Computed values

- TbVO4 [I41/a]: r2SCAN (remark: 4f moments left out) net magnetization 0.00 μB/atom
- Ca2TiO4 (110) surface [P4122, #91]: r2SCAN ΔE_ads of undissociated H2 at the r²SCAN level -0.15 eV
- Zr4N3 [C2/m, #12]: r2SCAN modulus of rigidity (G) 111 GPa, Young's modulus E 283 GPa
- calcium metaniobate [Pm-3, #200]: r2SCAN+rVV10 ρ 4.57 g cm⁻³, E_hull (compound itself excluded from the hull) 112 meV atom⁻¹, atomization energy per atom 6.71 eV atom⁻¹ [experimental value: CaNb2O6 (orthorhombic, Pbcn): density = 4.7 g/cm³ (single crystal, directly measured, not X-ray, direct density measurement)]
- Hf3TiC4 [Pm-3m, #221]: r2SCAN bulk elastic modulus 245 GPa
- HfTi2As [P42/n, #86]: PBEsol atomic volume 17.2 A^3/atom
- Sr3Al2O6 [R3c], (11-26) surface: r2SCAN (remark: perhaps lowered by a distortion) surface energy γ 1.30 J m-2
- Ag9Si2O8(NO3) [P1, #1], (01-1) facet: r2SCAN (remark: may be polar) surface energy γ 0.48 J m-2
- half-Heusler LiMgSb: HSE06 E_f -0.68 eV atom⁻¹
- La5Pb3 (0001) surface [P63/mcm, #193]: r2SCAN surface energy γ 0.73 J m-2
- Cs8Cd8MnIn7F48 [P-1]: r2SCAN atomic volume 17.8 A^3/atom
- La3Ni2Cu3 [Cmcm, #63], species: Cl2 F2 O2: r2SCAN −ΔE_rxn for Cl2 uptake 7.87 eV per molecule, Cl2 uptake by weight in the first reaction step 2.7 %, −ΔE_rxn for F2 uptake 11.87 eV per molecule, F2 uptake by weight in the first reaction step 4.9 %, −ΔE_rxn for O2 uptake 11.97 eV per molecule, O2 uptake by weight in the first reaction step 2.1 %